* scandium (0001) on top of K-terminated potassium magnesium fluoride (001): r²SCAN+rVV10 with HSE06 band edges electron injection barrier 2.34 eV
* cubic tetrairon nitride (110)/cubic boron arsenide (110) Schottky contact: r²SCAN+rVV10 with HSE06 band edges (remark: this method failed a lab check: a barrier's change between two metals on one substrate) electron injection barrier 1.32 eV, hole injection barrier 0.438 eV
* amorphous Ba0.6Si0.4O1.02N0.25 on 4H-SiC: r²SCAN with hybrid band edges (remark: a learned potential made the glass; this method failed a lab check: barrier for electrons) CBO (Ba₀.₆Si₀.₄O₁.₀₂N₀.₂₅ relative to 4H-SiC) 0.701 eV
* molybdenum ditelluride monolayer in contact with iridium oxide (110): r²SCAN+rVV10 with HSE06 band edges (remark: this method failed a lab check: a barrier's change between two contacts, against spectra) electron injection barrier 1.35 eV, hole injection barrier 0.0257 eV
* α-In₂Se₃ monolayer (octahedral indium down) in contact with niobium diselenide: r²SCAN+rVV10 with HSE06 band edges (remark: this method failed a lab check: a barrier's change between two contacts, against spectra) electron injection barrier 0.377 eV, hole injection barrier 1.16 eV
* tetragonal iridium oxide (101)/rhombohedral lanthanum aluminate (10-11) Schottky contact, lattice match 3: r²SCAN+rVV10 with HSE06 band edges (remark: this method failed a lab check: a barrier's change between two metals on one substrate) electron injection barrier 1.36 eV, hole injection barrier 3.88 eV
* monolayer GaSe on Ni(100): r²SCAN+rVV10 with HSE06 band edges (remark: this method failed a lab check: a barrier's change between two contacts, against spectra) electron injection barrier 0.938 eV, hole injection barrier 2.05 eV
* cubic LaPb₃ (100)/cubic lithium antimonide (110) Schottky contact: r²SCAN+rVV10 with HSE06 band edges (remark: this method failed a lab check: a barrier's change between two metals on one substrate) electron injection barrier 0.233 eV, hole injection barrier 0.795 eV
* cubic vanadium dihydride (111)/hexagonal aluminum nitride (0001)A Schottky contact, lattice match 3: r²SCAN+rVV10 with HSE06 band edges (remark: this method failed a lab check: a barrier's change between two metals on one substrate) electron injection barrier 2.16 eV, hole injection barrier 3.48 eV
* tetragonal titanium aluminide (110)/cubic lithium antimonide (111) Schottky contact: r²SCAN+rVV10 with HSE06 band edges (remark: this method failed a lab check: a barrier's change between two metals on one substrate) electron injection barrier 0.568 eV, hole injection barrier 0.461 eV
* cubic platinum (111)/cubic cesium bromide (110) Schottky contact: r²SCAN+rVV10 with HSE06 band edges (remark: this method failed a lab check: a barrier's change between two metals on one substrate) electron injection barrier 3.09 eV, hole injection barrier 2.48 eV
* amorphous AlPO4 on 4H-SiC: r²SCAN with hybrid band edges (remark: a learned potential made the glass; this method failed a lab check: barrier for electrons) CBO (AlPO₄ relative to 4H-SiC) 3.42 eV
* Pnma PdSi(011) on F-43m ZnS(100): r²SCAN+rVV10 with HSE06 band edges (remark: this method failed a lab check: a barrier's change between two metals on one substrate) electron injection barrier 1.28 eV, hole injection barrier 2.12 eV
* hexagonal lanthanum (0001)/tetragonal germanium dioxide (110) Schottky contact: r²SCAN+rVV10 with HSE06 band edges (remark: this method failed a lab check: a barrier's change between two metals on one substrate) electron injection barrier 0.208 eV, hole injection barrier 3.54 eV
* orthorhombic titanium monosilicide (210)/tetragonal magnesium antimonate (101) Schottky contact: r²SCAN+rVV10 with HSE06 band edges (remark: this method failed a lab check: a barrier's change between two metals on one substrate) electron injection barrier 0.594 eV, hole injection barrier 2.68 eV
* hexagonal AuSn (10-11)/tetragonal zinc antimonate (100) Schottky contact: r²SCAN+rVV10 with HSE06 band edges (remark: this method failed a lab check: a barrier's change between two metals on one substrate) electron injection barrier -0.195 eV, hole injection barrier 3.01 eV
* cubic gold (100)/tetragonal lead tetrafluoride (001) Schottky contact: r²SCAN+rVV10 with HSE06 band edges (remark: this method failed a lab check: a barrier's change between two metals on one substrate) electron injection barrier -0.00990 eV, hole injection barrier 3.77 eV
* hexagonal ThIr₅ (0001)/cubic lithium antimonide (110) Schottky contact, lattice match 2: r²SCAN+rVV10 with HSE06 band edges (remark: this method failed a lab check: a barrier's change between two metals on one substrate) electron injection barrier 0.543 eV, hole injection barrier 0.485 eV
* molybdenum/Cd₂SeTe (001) interface: r²SCAN with HSE06 band edges (remark: this method failed a lab check: a barrier's change between two contacts on one III–V crystal; this method failed a lab check: a barrier's change between two nitrides or other such compounds on Si or Ge) electron injection barrier 0.112 eV, hole injection barrier 0.985 eV
* Pbam Y4C5(010) on Fd-3m C(110), fit 3: r²SCAN+rVV10 with HSE06 band edges (remark: this method failed a lab check: a barrier's change between two metals on one substrate) electron injection barrier 4.35 eV, hole injection barrier 0.954 eV
* ytterbium/zinc sulfide (001) interface: r²SCAN with HSE06 band edges (remark: this method failed a lab check: a barrier's change between two contacts on one III–V crystal; this method failed a lab check: a barrier's change between two nitrides or other such compounds on Si or Ge) electron injection barrier 0.559 eV, hole injection barrier 2.80 eV
* titanium/indium arsenide (001) interface: r²SCAN with HSE06 band edges (remark: this method failed a lab check: a barrier's change between two contacts on one III–V crystal; this method failed a lab check: a barrier's change between two nitrides or other such compounds on Si or Ge) electron injection barrier -0.424 eV, hole injection barrier 0.674 eV
* sodium/beryllium telluride (001) interface: r²SCAN with HSE06 band edges (remark: this method failed a lab check: a barrier's change between two contacts on one III–V crystal; this method failed a lab check: a barrier's change between two nitrides or other such compounds on Si or Ge) electron injection barrier 1.14 eV, hole injection barrier 1.27 eV
* Pb on InAs(001): r²SCAN with HSE06 band edges (remark: this method failed a lab check: a barrier's change between two contacts on one III–V crystal; this method failed a lab check: a barrier's change between two nitrides or other such compounds on Si or Ge) electron injection barrier -0.166 eV, hole injection barrier 0.415 eV